We ran PBE+U on Cr₂HfSr₃O₉ in C2/m and found that its atomic volume is 12.4 Å³/atom.
We ran optB88-vdW on a two-dimensional crystal of copper aluminum ditelluride (CuAlTe₂) (uniaxially strained in-plane by +6%, normal to a shortest lattice vector) and found that its harmonic mean of the directional hole effective masses is 0.417 m_e, its strain energy is 22.67 meV atom⁻¹ and its uniaxial membrane stress (negative in compression) is 2.728 N/m.
When HfVO4 in Pc is calculated with PBEsol, the formation energy per atom is -2.99 eV atom⁻¹.
We ran rVV10 on Nb₃TaN₄ in C2 (sheared by +1.5% between the [100] and [001] axes) (remark: doubtful: the k-points may have missed a band edge, or a crossing of bands) and found that its harmonic mean of the directional hole effective masses is 0.831 m_e.
When cesium hexafluoroarsenate (CsAsF₆) in R-3 is calculated with LDA, the static dielectric constant ε0 is 4.5.
When VTiHf₂O₈ in Cm (uniaxial strain ε = -2.25% along [001]) is calculated with PBE+U, the net spin moment is 0.08 Bohr magnetons per atom.
We ran PBE on NiIrCo₂As₂ in P-62m and found that its a is 6.424 Å, its cell length c is 6.631 Å, its volumetric mass density is 10.90 g cm⁻³, its mean NN distance is 2.382 Å, its distance from cobalt to the closest atom in its first coordination shell is 2.441 Å and its d_max from Co to its first coordination shell is 2.925 Å.
When HfTi₂CN₂ in Imm2 (uniaxial strain ε = +0.5% along [100]) is calculated with PET-MAD-S 1.6 (machine-learned potential), the atomic volume is 10.6 Å³/atom.
When AlGaO₃ in Cm (+1.5% (100) biaxial strain) is calculated with PBEsol (remark: doubtful), the harmonic mean of the directional hole effective masses is 3.342 m_e.
We ran HSEsol on a sheet of WSO6 (remark: doubtful: this k-mesh is coarse for a metal) and found that its E_vac − EF is 9.54 eV.
When NbZr₃C₄ in Pm-3m is calculated with PBEsol, the bulk modulus B is 256 GPa.
We ran SevenNet-0 (machine-learned potential) on NbTaN₂ in P3m1 and found that its bulk modulus B is 209 GPa.
When HfMoS₄ in Cmmm is calculated with r²SCAN, the DOS within ~0.2 eV of EF is 0.766 states/eV per atom.
We ran PBEsol on Al₂CoCu in Fm-3m and found that its DOS within ~0.2 eV of EF is 0.515 states/eV per atom and its average Fermi velocity is 5.523 10⁵ m/s.
We ran LDA on Sn₂Mn₃V₃ in Pm (at a pressure of 7.5 GPa) (remark: doubtful) and found that its net spin moment is 0.45 Bohr magnetons per atom.
When δ-SnAu (at a pressure of 1 GPa) is calculated with PBEsol, the ρλ figure of merit for basal-plane transport is 10.34 10⁻¹⁶ Ω m² and the ρ0 × λ (∥ c) is 11.95 10⁻¹⁶ Ω m².